Q: What does r2SCAN on HSE06 geometries give for Mo at an interstitial site (Mo(i)) in corundum (Al2O3) (charge +1, spin 1/2, about Ci symmetry, nucleus: Al with 6 O at 1.80 to 2.17 Å and 1 Mo at 2.26 Å, 2.26 Å from the atom with the most spin, mean of 2 alike)?
A: The ²⁷Al quadrupolar coupling constant is -10.7 MHz and the local spin population from Voronoi analysis is 0.001 electrons.

Task: estimate the binary-encounter-Bethe (BEB) theory on G0W0 levels//ωB97X-D3(BJ) result for gaseous GaFCl2 (name: dichlorofluorogallium) (remark: this method missed its lab check).
Answer: peak total electron-impact ionisation cross-section 9.75 Å²

Q: What does harmonic transition-state theory on RPBE//rev-vdW-DF2 give for the reaction Zr(N(CH3)2)3(Cp)* → Zr(CH3NCH2)(N(CH3)2)2(Cp)* + H* on Si-terminated ZrSi2(021) (axes c < a < b) (remark: no saddle was found on the path; the reactant is unbound in this method, so this means little)?
A: The 200 °C forward rate constant, log10(k/s⁻¹) is 2.3, the 300 °C forward rate constant, log10(k/s⁻¹) is 4.4 and the 400 °C forward rate constant, log10(k/s⁻¹) is 5.8.

Task: estimate the r2SCAN result for InSb:Cd (F-43m, N_Cd = 2.3×10²⁰ cm⁻³, 1.56% of In sites) (periodic array of neutral dopants, at the undoped r2SCAN+rVV10 lattice, no spin-orbit coupling) (remark: not checked against measurements).
Answer: ratio of free-hole concentration to dopant concentration 1

Task: estimate the r2SCAN on PBEsol geometries result for amorphous Ti60Si15C25 (a-Ti60Si15C25) (melt-quenched) (remark: some light atoms bonded to each other; a learned potential made the glass).
Answer: rough relative contribution of titanium to the PDOS at the Fermi level 95 %, rough relative contribution of silicon to the PDOS at the Fermi level 2 % and rough relative contribution of carbon to the PDOS at the Fermi level 3 %

Q: What does HSE06-D3(BJ)//r2SCAN+rVV10 give for the reaction O-Nb(OEt)4* + H2O → O-Nb(OH)(OEt)3* + EtOH (co-reactant's ligand exchange; following O-H* + Nb(OEt)5 → O-Nb(OEt)4* + EtOH; the grafted Nb is bonded to one O and one OH of the surface) on α-cristobalite SiO2(101) with 4.9 single silanols per nm² (1.63 nm² cell)?
A: The calculated energy gap of the unreacted thin slab including surface states is 5.36 eV, the highest occupied level of the slab relative to the vacuum level before the reaction is -7.42 eV, the pre-reaction slab LUMO (vs. vacuum) is -2.06 eV, the calculated thin-slab band gap including surface states at the transition state is 5.64 eV, the calculated band gap of the thin slab after the reaction step (surface states included, any gas-phase product removed) is 5.68 eV and the highest occupied orbital energy E_HOMO of the reacted slab (vacuum level at zero, any gaseous product desorbed) is -7.74 eV.

Task: estimate the DD-PBE0 on HSE06 geometries result for a defect pair of Nb substituting for Hf and Sr substituting for Hf (NbHf–SrHf) in monoclinic HfO2 (charge 0, spin 1/2, about C1 symmetry, nucleus: Sr with 7 O at 2.33 to 2.47 Å, part of the defect, 2.37 Å from the atom with the most spin) (remark: this charge is never the stable one).
Answer: local spin population from Voronoi analysis 0.017 electrons

Q: What does RPBE//rev-vdW-DF2 give for the reaction SiF3CH3* → CH3* + SiF3* on Mo/Si-terminated tetragonal MoSi2(110) (remark: DFT didn't follow the whole path)?
A: The energy of the activated complex relative to the reactant in the gas phase is 1.42 eV.

Q: What does r2SCAN give for manganese grain-boundary diffusion along the CSL Σ5 (210)[001] symmetric tilt boundary in face-centred cubic rhodium (remark: this method missed its lab check)?
A: The segregation energy, E_seg, with respect to the most stable bulk site in Rh (negative for attraction) is -0.08 eV.

Task: estimate the HSE06 on r2SCAN geometries result for an In atom (with a share of the trapped electrons; neighbours O at 2.10, 2.15 and 2.28 Å; H at 1.95 Å; nearest metal In at 2.89 Å; 1.83 Å from the defect) at an O vacancy with one H 3.3 Å away (charge -1; as H on metal; the missing O was bonded to 3 In and 1 Zn; the metals nearest to the vacant site are In at 1.8 Å, In at 1.9 Å, In at 2.0 Å, In at 3.4 Å and In at 3.5 Å) in non-crystalline In-Zn oxide of metal composition In:Zn = 2:1 (remark: such values missed their lab check, which had only other elements; a learned potential made the glass; metals trap two of the electrons, and in HSE06 such forms are almost never as stable as charge +1).
Answer: ¹¹⁵In quadrupolar coupling constant C_Q -163 MHz and EFG asymmetry parameter η 0.83

Q: What does harmonic transition-state theory on rev-vdW-DF2 give for the reaction SiHBr2* → SiBr2* + H* on Si-terminated HfSi(210) (axes b < c < a) (remark: this method missed its lab check on barriers)?
A: The 200 °C forward rate constant, log10(k/s⁻¹) is 5.0, the 300 °C forward rate constant, log10(k/s⁻¹) is 6.5, the 400 °C forward rate constant, log10(k/s⁻¹) is 7.5 and the log10 of the reverse rate coefficient in s⁻¹ per surface site at 300 °C, for unit coverages of the reacting species is 7.1.

Q: What does HSE06 give for (O2)_i in amorphous In–Ga–Zn–O (In:Ga:Zn = 1:1:2) (mean over sites beside voids) (remark: a learned potential made the glass; not checked against measurements; it may sooner change its charge at most sites; a lower hop is often missed; one hop doesn't show how mobile it is; the sites that gave a value needn't be typical)?
A: The E_mig of the lowest-barrier single jump of O2 at q = 0 is 1.80 eV.

Task: estimate the HSE06 on r2SCAN geometries result for an O atom (bonded to 2 In and 1 Zn; 3.65 Å from the defect) at an O vacancy holding one H (charge -1; as H on metal; the missing O was bonded to 3 In and 1 Zn; nearest metals Zn at 1.7 Å, In at 1.9 Å, In at 2.0 Å, In at 2.4 Å and Ga at 3.7 Å) in a-In–Ga–Zn–O with cation ratio In:Ga:Zn = 2:1:1 (remark: such values missed their lab check; a learned potential made the glass; it may ionize in a larger cell; metals trap two of the electrons, and in HSE06 such forms are almost never as stable as charge +1).
Answer: ¹⁷O quadrupolar coupling constant C_Q 4.95 MHz

Task: estimate the HSE06 ΔSCF on r2SCAN geometries result for an O atom (neighbours Zn at 1.91 Å (which has 4 O), In at 2.09 Å (6 O), In at 2.10 Å (6 O)) in amorphous In-Zn oxide (In:Zn = 1:2) (defect-free, quenched sample 5) (remark: not checked against measurements; a learned potential made the glass).
Answer: O 1s core-level binding energy shift relative to the O average in the defect-free film -0.37 eV

Task: estimate the optB88-vdW//rev-vdW-DF2 result for the reaction NiCp2* + H* → Ni(Cp)* + CpH* on Ni(111) (remark: this method puts whole depositions too far uphill).
Answer: surface reaction energy ΔE, each adsorbate in its own cell -1.27 eV

Task: estimate the one-shot HSE06 on r2SCAN+rVV10 orbitals and geometries result for a slab model of the orthorhombic Pca21 ZrO2 (101) surface (free-standing, 8 cation layers) (polar axis c, with 3 H2O taken up on each face per 37 Å² cell) (remark: not checked against measurements; the bare film is only metastable; it may have no barrier to the lower form; sensitive to the arrangement of H; only metastable).
Answer: Δ(E_vac − E_VBM) relative to the bare film (bulk VBM, mean of the two faces) -0.46 eV

Task: estimate the r2SCAN+rVV10 result for the reaction H2O(g) + H* → OH* + H2(g) (exchange with a surface group; the molecule's H atom bonds to the surface group's H atom, and the rest of the molecule stays on the surface) at a surface Al atom on AlN(11-20) slab, otherwise clean (1.07 nm² cell) (remark: its k-points omit Γ, so the gap may be too wide).
Answer: highest occupied level of the slab relative to the vacuum level before the reaction -5.75 eV, pre-reaction slab LUMO (vs. vacuum) -2.32 eV, highest occupied orbital energy E_HOMO of the reacted slab (vacuum level at zero, any gaseous product desorbed) -5.64 eV and slab ε_LUMO referenced to the vacuum level (after the step, any evolved gas removed) -2.76 eV

Task: estimate the r2SCAN result for an In atom (neighbours O at 2.08, 2.08, 2.10, 2.22 and 2.38 Å; nearest metal Zn at 3.00 Å; 2.56 Å from the defect) at an O vacancy (charge +2; the missing O was bonded to 1 In, 1 Ga and 2 Zn; nearest metals Zn at 2.1 Å, Zn at 2.3 Å, Ga at 2.3 Å, In at 2.6 Å and Ga at 2.9 Å) in a-In–Ga–Zn–O with cation ratio In:Ga:Zn = 1:1:4 (remark: such values missed their lab check, which had only other elements; a learned potential made the glass).
Answer: ¹¹⁵In quadrupolar coupling constant C_Q 326 MHz and EFG asymmetry parameter η 0.34

Task: estimate the r2SCAN on HSE06 geometries result for a defect pair of Ge substituting for In and Zn substituting for In (GeIn–ZnIn) in bixbyite In2O3 (space group Ia-3, no. 206) (charge +1, spin 1/2, on the In site with 6 O at a mean 2.18 Å and the In site with 6 O at a mean 2.19 Å, about C1 symmetry, nucleus: Ge with 6 O at 1.89 to 1.98 Å, part of the defect, 5.23 Å from the atom with the most spin) (remark: a lower, rearranged state exists).
Answer: local spin population from Voronoi analysis 0.000 electrons

Q: What does harmonic transition-state theory on RPBE//rev-vdW-DF2 give for I atom transfer from adsorbed SiF2I to the Si-terminated Mo5Si3(110) surface, leaving SiF2*?
A: The 200 °C forward rate constant, log10(k/s⁻¹) is 9.7, the 300 °C forward rate constant, log10(k/s⁻¹) is 10.2, the 400 °C forward rate constant, log10(k/s⁻¹) is 10.5 and the log10 of the reverse rate coefficient in s⁻¹ per surface site at 300 °C, for unit coverages of the reacting species is 1.3.

Q: What does LAK on r2SCAN geometries give for a Ga atom (bonded to 4 O; 3.91 Å from the defect) (the higher in coupling of 2 such) at interstitial H (charge -1; as H on metal; nearest metals Ga at 1.6 Å, Ga at 1.7 Å, Ga at 2.8 Å, Ga at 3.0 Å and Ga at 3.1 Å) in non-crystalline Ga-Zn oxide of metal composition Ga:Zn = 5:1 (remark: such values missed their lab check; a learned potential made the glass; usually not the lowest form at this charge)?
A: The ⁷¹Ga QCC (C_Q) is 23.7 MHz.

Task: estimate the PBE0-D3(BJ)//ωB97X-D3(BJ) result for the reactant complex of the gas-phase protolysis Nb(N(CH3)2)5 + HCOOH → Nb(N(CH3)2)4(HCOO) + HN(CH3)2 (singlet) (remark: not checked against measurements).
Answer: enthalpy change from the free reactants at 298 K -42.6 kJ/mol

Task: estimate the HSE06 on r2SCAN geometries result for AlAs (space group F-43m, no. 216) (in tension along [211], other stresses relaxed) (remark: on a coarse k-mesh that may miss the band edges).
Answer: band-gap energy at the highest point of the r2SCAN stress–strain curve 0.78 eV

Q: What does HSE06 on r2SCAN+rVV10 geometries give for orthorhombic antipolar ZrO2 (space group No. 61, Pbca) containing barium on 6.25% of its cation sites and charge-balancing oxygen vacancies on 3.12% of its O sites (clamped to the polar phase's (111) plane at -2% biaxial strain, in its own lowest orientation, one quasi-random Zr30Ba2O62 cell) (remark: not checked against measurements)?
A: The relative energy with respect to the ferroelectric Pca2_1 film is -30.1 meV per formula unit.

Q: What does rev-vdW-DF2 on r2SCAN+rVV10 geometries give for the reaction Si-O + NH3 → Si-NH2 + H-O of one molecule with one Si-O bond in ZrSiO4 (amorphous) (at one 1.68 Å bond picked as typical, with the attacked Si bonded to 4 O, and the leaving O to 2 Si and 1 Zr at angles of 87° and 123° to the bond) (remark: barely checked against measurements; a learned potential made the glass; other bonds change too; probably about 0.2 eV too low, to judge by coupled cluster on molecules; the search is unsure in glasses with a metal; the highest of 3 saddles; includes the molecule's move from another atom, where it may react more easily; a higher saddle may lie on the way)?
A: The reaction barrier measured from the molecule's most stable state beside the bond is 2.29 eV.

Q: What does r2SCAN on HSE06 geometries give for Pt substituting for Ga (PtGa) in GaAs (charge 0, spin 3/2, about Td symmetry, nucleus: Ga with 4 As at 2.45 to 2.46 Å, 3.99 Å from the atom with the most spin, mean of 12 alike) (remark: the ground state is unsure; the isotropic part lacks core polarization; in a test radical the isotropic part was over 25% off the all-electron value)?
A: The isotropic hyperfine parameter a(⁶⁹Ga) is 20.9 MHz and the dipolar hyperfine coupling T(⁶⁹Ga) (A∥ = A_iso + 2T) is 2.22 MHz.

Q: What does r2SCAN+rVV10 give for monoclinic (P21/c) Hf0.5Zr0.5O2 with La on 6.25% of the cation sites and Ta on 6.25% of the cation sites (clamped to the polar phase's (001) plane at +2% biaxial strain, in its own lowest orientation, one quasi-random Hf14Zr14La2Ta2O64 cell)?
A: The density is 7.947 g/cm^3 and the effective infrared-active mode frequency is 321 cm-1.

Task: estimate the r2SCAN ΔSCF on HSE06 geometries result for an In atom (bonded to 5 O at 2.14 to 2.33 Å and 1 In at 2.88 Å; 3.9 Å from the defect's centre; 1.3 Å into the bixbyite In2O3 from the interface) at an O vacancy with 2 N in place of 2 O beside it (charge +4; 0.9 Å into the amorphous Al2O3 from the interface) in a stack of amorphous Al2O3 on bixbyite In2O3(001) (remark: atoms' shifts narrowly missed their lab check; one small model of the interface; includes a wider rearrangement of the stack; atoms move off their sites).
Answer: core-level In 3d binding-energy shift (relative to the mean line inside the bixbyite In2O3 without the defect) 1.16 eV

Q: What does optB88-vdW//rev-vdW-DF2 give for MoO2I2* dissociation to MoOI2* + O* on Si/Mo(321) with 5.4 Si atoms/nm² (1.11 nm² cell) (remark: the same calculation in rev-vdW-DF2 missed its lab check on clean surfaces' barriers; it may split as it lands)?
A: The barrier height from the adsorbed reactant to the transition state is 0.33 eV.

Q: What does r2SCAN+rVV10//rev-vdW-DF2 give for the reaction CCHCC* → CHCC* + C* on Al/Cu-terminated θ-CuAl2(101) (remark: the same calculation in rev-vdW-DF2 missed its lab check; the surface itself rearranges)?
A: The barrier height from the adsorbed reactant to the transition state is 0.96 eV.

Q: What does r2SCAN+rVV10 with HSE06 band edges give for Fe on Mg's site in MgZnSe2 (space group P-4m2) (an ordered alloy) (remark: this method missed its lab check)?
A: The most positive stable charge is 1 e.

Q: What does PBEsol + harmonic transition-state theory on rescaled r2SCAN geometries and vibrations give for He migration by the interstitial mechanism in TiC (space group Fm-3m) (at rest He takes a site of C and pushes that atom out, under 1 bar of He, as if the solution stayed dilute and no compound formed) (remark: not checked against measurements; reaching this path from the most stable site may cost more)?
A: The log10 P (permeability in atoms/m/s, T = 100 °C) is -64.3, the log10 P (permeability in atoms/m/s, T = 400 °C) is -28.4 and the log10 P (permeability in atoms/m/s, T = 800 °C) is -11.8.